{"formula": "wurtzite GaN", "sg": "P6_3mc", "case": "Be_Ga-O_N, charge 0, atom: Be with 3 N at 1.73 Å, part of the defect", "xc": "r2SCAN ΔSCF", "remark": "such values missed their lab check, which had only other elements; functionals differ on Be's initial-state shifts", "initial-state contribution to the Be 1s core-level shift relative to substitutional Be on the Ga site in charge state -1 [eV]": 0.57, "final-state contribution to the Be 1s core-level shift relative to Be on the Ga site in charge state -1 [eV]": 0.29}
{"formula": "4H-SiC", "case": "Be_Si-N_C, 4H polytype, charge -1, on the Si site with 4 C at 1.89 to 1.90 Å and the C site with 4 Si at 1.88 to 1.90 Å, atom: Be with 3 C at 1.85 to 1.86 Å and 1 N at 2.09 Å, part of the defect", "xc": "r2SCAN ΔSCF", "remark": "such values missed their lab check, which had only other elements; functionals differ on Be's initial-state shifts", "initial-state contribution to the Be 1s core-level shift relative to substitutional Be on the Si site in charge state -2 [eV]": 0.82, "final-state contribution to the Be 1s core-level shift relative to Be on the Si site in charge state -2 [eV]": 0.27}